We ran HSE06 ΔSCF on r²SCAN+rVV10 geometries on a Cl atom (bonded to In of the surface) of reacted HfCl4 (split into Cl3Hf (on In and O) and Cl (on In)) on hydroxylated bixbyite In2O3(111), with 3.4 bridging OH per nm² (coverage 0.56 per nm²) (remark: its lab check passed, but had no case like this; other products may be lower) and found that its core-level Cl 2p3/2 binding energy (from the vacuum level of the adsorbate-free surface, calibrated to one measured line) is 202.01 eV. We ran r²SCAN ΔSCF on r²SCAN+rVV10 geometries on an N atom (in C16H41N4Nb; bonded to H, 2 C and Nb; donating an H bond to O; N-C 1.49 Å, N-Nb 2.38 Å) of reacted Nb(NtBu)(NEt2)3 (turned into C16H41N4Nb (with H2 from the slab, on O)) on (101) face of alpha-cristobalite SiO₂ carrying 4.9 hydroxyls per square nanometre as single silanols (surface concentration Γ = 0.61 nm⁻²) (remark: not checked against measurements; other products may be lower) and found that its core-level N 1s binding-energy shift (relative to N bonded to 2 C and Nb in gaseous Nb(NtBu)(NEt2)3, a mean over 3 such atoms) is 2.87 eV, its initial-state part of the N 1s shift (relative to N bonded to 2 C and Nb in gaseous Nb(NtBu)(NEt2)3, a mean over 3 such atoms) is 2.81 eV and its final-state (screening) part of the N 1s shift (relative to N bonded to 2 C and Nb in gaseous Nb(NtBu)(NEt2)3, a mean over 3 such atoms) is 0.06 eV. When a surface Hf atom (bonded to 6 O, and to O of the adsorbate; 1.9 Å below the adsorbate-free surface's top heavy atom; one of 4 alike) beside intact adsorbed Cr(CO)6 on hydroxylated monoclinic HfO2(-111), with 2.3 terminal OH and 2.3 bridging OH per nm² (coverage 0.76 per nm²) is calculated with PBEsol ΔSCF on r²SCAN+rVV10 geometries (remark: its lab check passed, but had no case like this; a bond of the surface opens; less sure, as electrons probably drifted into a level that the hole pulls down; less sure for a transition metal in a compound), the core-level Hf 4f7/2 binding-energy shift (relative to the substrate's own line) is 0.09 eV. We ran r2SCAN on Ir in solid solution in TiC (space group Fm3̄m, cubic) (chemical potentials bounded by the elemental phases or spontaneous vacancy formation, competing compounds not considered) (remark: this method missed its lab check) and found that its equilibrium activation energy of diffusion by Ti vacancies, from its most stable site (Ti-rich) is 10.93 eV, its equilibrium activation energy of diffusion by C vacancies, from its most stable site (Ti-rich) is 4.58 eV, its equilibrium activation energy of diffusion by Ti vacancies, from its most stable site (C-rich) is 10.13 eV and its equilibrium activation energy of diffusion by C vacancies, from its most stable site (C-rich) is 6.98 eV. We ran r²SCAN ΔSCF on r²SCAN+rVV10 geometries on a Zr atom (bonded to 4 N, and to Ni and Si of the surface) of intact adsorbed Zr(NMe2)4 on clean (010)-oriented NiSi surface (Pnma convention, b shorter than a and c) (surface concentration Γ = 0.44 nm⁻²) (remark: not checked against measurements; the thin slab distorts; the surface is metastable, as it has a lower form; partly dissociated, with a bond stretched by over 18%; less sure for a transition metal in a compound) and found that its core-level Zr 3d5/2 binding-energy shift (relative to Zr bonded to 4 N in gaseous Zr(NMe2)4, after adding the adsorbate-free surface's work function) is 0.08 eV, its initial-state part of the Zr 3d5/2 shift (relative to Zr bonded to 4 N in gaseous Zr(NMe2)4, after adding the adsorbate-free surface's work function) is 2.67 eV and its final-state (screening) part of the Zr 3d5/2 shift (relative to Zr bonded to 4 N in gaseous Zr(NMe2)4, after adding the adsorbate-free surface's work function) is -2.59 eV. When pristine hexagonal-phase La₂O₃(0001) slab after HBr adsorption at 11.6 per nm² (simulation cell with a 1.20 nm² cross-section parallel to the surface) is calculated with r²SCAN+rVV10 (remark: a rebuilt layer, which a real surface needn't reach), the mean Bader charge (added Br bonded to 3 La) is -0.73 e and the mean Br-La bond length (added Br bonded to 3 La) is 3.169 Å. We ran r2SCAN on Al₃Sc (space group Pm3̄m, cubic) (L12-ordered, fully relaxed [210] tensile test) and found that its distance between the Al-Al neighbours that the load stretches most (at 0% tensile strain) is 2.887 Å, its distance between the Al-Al neighbours that the load stretches most (at 1% tensile strain) is 2.913 Å, its distance between the Al-Al neighbours that the load stretches most (at 2.5% tensile strain) is 2.952 Å, its distance between the Al-Al neighbours that the load stretches most (at 5% tensile strain) is 3.019 Å, its distance between the Al-Al neighbours that the load stretches most (at 7.5% tensile strain) is 3.088 Å and its distance between the Al-Al neighbours that the load stretches most (at 10% tensile strain) is 3.160 Å. We ran r²SCAN+rVV10 on the etch step (*Ge)GeI3 → *GeI + GeI2(g) (GeI2 leaving; once the site has reacted with 2 HI) on Ge(111) with one H on each top Ge atom (simulation cell with a 1.25 nm² cross-section parallel to the surface) (remark: the saddle may be that of another motion) and found that its zero-point correction to the activation barrier is -0.02 eV. When a Hf dopant on a Mg site in MgO (space group Fm3̄m, cubic) (charge +1, spin 1/2, about D4h symmetry, nucleus: Hf with 6 O at 2.08 to 2.17 Å, part of the defect and with the most spin) is calculated with HSE06, the net spin on the atom (in its Voronoi cell) is 0.643 electrons, the net s spin on the atom (in its PAW sphere) is 0.003 electrons, the net p spin on the atom (in its PAW sphere) is 0.004 electrons and the net d spin on the atom (in its PAW sphere) is 0.613 electrons. When a vacant Ge site near the interface between a SiO₂ layer and the underlying Si₀.₇₅Ge₀.₂₅(110) held at the in-plane lattice constant of Si (Si₀.₇₅Ge₀.₂₅ side of interface 2, depth 2.6 Å, 4 Si first neighbours) is calculated with HISS (remark: one site in one model; includes a wider rearrangement of the stack; the defect moves or rebonds away from this site; not converged with the cell's size; the same calculation in HSE06 missed its lab check), the transition level above valence band of Si0.75Ge0.25 (0/-1) is 0.92 eV. When a Zn atom (bonded to 5 O; 3.18 Å from the defect) at an O vacancy holding one H (charge +1; as H on metal; the missing O was bonded to 2 In and 1 Ga; nearest metals In at 2.1 Å, In at 2.3 Å, Ga at 2.7 Å, Zn at 3.0 Å and Ga at 3.2 Å) in amorphous In-Ga-Zn oxide (In:Ga:Zn = 2:1:3) is calculated with HSE06 on r²SCAN geometries (remark: such values missed their lab check; a learned potential made the glass; includes a lasting rearrangement of the glass), the quadrupole coupling C_Q of ⁶⁷Zn is 25.2 MHz. We ran RPBE on rescaled r²SCAN geometries on one C atom captured by the Mo monovacancy in Mo₃Si (space group Pm3̄n, cubic) (C coordinated by 1 Si and 5 Mo, vacancy formation energy included, C from CH₄ releasing H₂, removed Mo referenced to elemental Mo) (remark: not checked against measurements) and found that its solution energy (without zero-point energy) is 4.76 eV and its solution energy (with zero-point energy from r2SCAN) is 4.17 eV. When an Al atom (bonded to 3 C, and to F of the surface) of intact adsorbed AlEt3 on Si(100)-(2×1), with one F on each dimer atom (coverage 0.85 per nm²) is calculated with r²SCAN+rVV10 (remark: at best metastable, as a reacted form is lower), the shortest bond length Al-C is 1.96 Å, the longest bond length Al-C is 1.99 Å, the bond length Al-F (to the surface) is 2.12 Å and the height above the adsorbate-free surface's top heavy atom is 2.0 Å. When an O atom (bonded to 4 Ga; to 3 Ga without the defect; 3.62 Å from the defect) at an O vacancy with two H 2.7 and 4.2 Å away (charge +2; as one H on metal and a hydroxyl; the missing O was bonded to 3 Ga; the metals nearest to the vacant site are Ga at 2.0 Å, Ga at 2.1 Å, Ga at 2.4 Å, Ga at 2.8 Å and Ga at 3.4 Å) in amorphous Ga-Zn oxide (Ga:Zn = 5:1) is calculated with r2SCAN (remark: not checked against measurements; a learned potential made the glass; without the cell's charged background, about 0.2 eV higher per unit of positive charge; with the core hole its sign may differ), the initial-state O 1s binding-energy shift (relative to its element's mean in the defect-free film) is 0.35 eV and the initial-state O 1s binding-energy shift (relative to the same atom without the defect) is 0.08 eV. When an O atom (bonded to 1 In and 2 Ga at 1.83 to 2.31 Å) in amorphous indium gallium oxide with an atomic In:Ga ratio of 1:2 (pristine structure from quench run 6) is calculated with HSE06 on r²SCAN geometries (remark: such values missed their lab check; a learned potential made the glass), the quadrupole coupling C_Q of ¹⁷O is 5.01 MHz. When the tetragonal (P42/nmc) phase of ZrO₂ with cation-site Sc on 6.25% of cation sites and anion-site Cl on 3.12% of anion sites (no applied stress, one SQS realization with cell contents Zr₃₀Sc₂O₆₂Cl₂) is calculated with r2SCAN (remark: the same calculation in r2SCAN+rVV10 missed its lab check; the tetragonal cell is distorted, and is tetragonal only on average; linear only in small fields; functionals disagree widely), the mean static permittivity (at fixed strain) is 41.6, the lowest principal static permittivity (at fixed strain) is 19.8, the middle principal static permittivity (at fixed strain) is 45.7 and the highest principal static permittivity (at fixed strain) is 59.3. When a Zr atom (in Cl2Zr; bonded to 2 Cl, and to 3 O of the surface) of the adsorbed product of the step O-H* + O-ZrCl3* → (O)2ZrCl2* + HCl (earlier: ZrCl4 binds at O-H and loses Cl as HCl) on a-InGaZnO₄ (6.9 OH/nm²) (surface concentration Γ = 0.86 nm⁻²) is calculated with HSE06 ΔSCF on r²SCAN+rVV10 geometries (remark: not checked against measurements; one small patch, and a learned potential made the glass; the surface is metastable, as it has a lower form; the product may have lower forms; less sure for a transition metal in a compound), the core-level Zr 3d5/2 binding-energy shift (relative to Zr bonded to 4 Cl in gaseous ZrCl4) is -3.45 eV. When Pt on Zn's site in wurtzite ZnO (space group P63mc) (in its lowest form at each charge) is calculated with r2SCAN (remark: the spin is unsure; one charge would lose its carrier to a band; not checked against measurements), the transition level above valence band (+2/+1) is -0.02 eV, the pressure coefficient of the transition level's height above the valence band (+2/+1) is -27 meV/GPa and the pressure coefficient of the transition level's depth below the conduction band (+2/+1) is 38 meV/GPa. We ran optB86b-vdW on r²SCAN geometries on a Fe dopant on a N site in Nb₄N₃ (space group I4/mmm, tetragonal) (most stable of the symmetry-inequivalent sites) (remark: not checked against measurements) and found that its solution energy (against bulk Fe and N2) is 5.49 eV. We ran r²SCAN+rVV10 on Tm-doped monoclinic Hf₀.₅Zr₀.₅O₂ (P21/c) with Tm on 6.25% of cation sites and charge-compensating vacancies on 1.56% of O sites (no applied stress, one SQS realization with cell contents Hf₁₅Zr₁₅Tm₂O₆₃) and found that its mean Born effective charge of Tm is 3.86 e, its mean Born effective charge of Hf is 5.13 e, its mean Born effective charge of Zr is 5.22 e and its mean Born effective charge of O is -2.59 e. We ran HSE06 on Ca on Al's site next to interstitial Cu in α-Al2O3 (space group R-3c) (charge +2, spin 1, about C1 symmetry, nucleus: Cu with 6 O at 1.87 to 1.92 Å and 1 Al at 2.27 Å, part of the defect and with the most spin) and found that its net spin on the atom (in its Voronoi cell) is 1.002 electrons, its net s spin on the atom (in its PAW sphere) is -0.010 electrons, its net p spin on the atom (in its PAW sphere) is -0.018 electrons and its net d spin on the atom (in its PAW sphere) is 1.029 electrons. We ran HSE06 on a Cr dopant on a B site in c-BN (charge -1, spin 2, about Cs symmetry, nucleus: B with 4 N at 1.51 to 1.59 Å, 2.58 Å from the atom with the most spin, mean of 4 alike) (remark: in a test radical the isotropic part was over 25% off the all-electron value) and found that its principal ¹¹B hyperfine value (smallest in size) is 1.70 MHz, its principal ¹¹B hyperfine value (middle in size) is 1.95 MHz, its principal ¹¹B hyperfine value (largest in size) is 5.59 MHz and its core-polarization part of the isotropic ¹¹B hyperfine coupling is -0.14 MHz. When a Cl atom (bonded to Si, and to Ti of the surface; Cl-Si 2.17 Å, Cl-surface Ti 2.71 Å) of intact adsorbed SiMeCl3 on bare TiN(100) (coverage 0.86 per nm²) is calculated with PBEsol ΔSCF on r²SCAN+rVV10 geometries (remark: its lab check passed, but had no case like this; at best metastable, as a reacted form is lower), the core-level Cl 2p3/2 binding energy (from the Fermi level, calibrated to one measured line) is 200.02 eV. We ran HSE06 on Ta on Zr's site next to Y on Zr's site in monoclinic ZrO2 (space group P21/c) (in its lowest form at each charge) (remark: not checked against measurements) and found that its relaxation volume (charge 0) is 2.5 Å³, its slope of the formation energy with tensile biaxial strain in the (001) plane (charge 0) is -31 meV/% and its slope of the formation energy with tensile strain under uniaxial stress along [100] (charge 0) is -15 meV/%.